Computed values

1. triclinic BeLiBO$_3$ (P$\bar{1}$): r2SCAN meta-GGA ε$_s$ 6
2. tetragonal Cu$_2$YLaO$_2$Se$_2$ (P4mm): r2SCAN meta-GGA ε$_s$ 20
3. monoclinic CuVP$_2$O$_8$ (P2$_1$/m): r2SCAN and HSE06 ε$_s$ 10
4. AuAg3Te2 (I4132): r2SCAN meta-GGA ε$_s$ 28
5. tetragonal lithium zinc oxide Li$_6$ZnO$_4$ (P4$_2$/nmc): r2SCAN meta-GGA ε$_s$ 8
6. MgPdTeO6 (P-31c): r2SCAN meta-GGA ε$_s$ 10
7. monoclinic yttrium cobalt fluoride Y$_2$CoF$_8$ (C2/m): r2SCAN+U and HSE06 ε$_s$ 8
8. CsZn4(BO3)(PO4)2 (P21/m, No. 11): r2SCAN meta-GGA ε$_s$ 7
9. tetragonal NiGeTaO$_6$ (P4$_2$nm): r2SCAN+U and HSE06 ε$_s$ 18
10. monoclinic titanium tungsten oxide Ti$_2$WO$_6$ (C2/m): r2SCAN+U and HSE06 ε$_s$ 59
11. orthorhombic BeKPO$_4$ (Pna2$_1$): r2SCAN meta-GGA ε$_s$ 7
12. CsGdSiS4 (P212121): r2SCAN+rVV10 and HSE06 ε$_s$ 9
13. rhombohedral AuOF (R$\bar{3}$): r2SCAN meta-GGA ε$_s$ 5
14. monoclinic Gd$_4$B$_4$O$_{11}$F$_2$ (C2/c): r2SCAN and HSE06 ε$_s$ 16
15. monoclinic AgO$_4$F (C2/m): r2SCAN+rVV10 and HSE06 ε$_s$ 4
16. orthorhombic magnesium nickel iron oxide Mg$_6$NiFeO$_8$ (Pmmm): r2SCAN+U and HSE06 ε$_s$ 10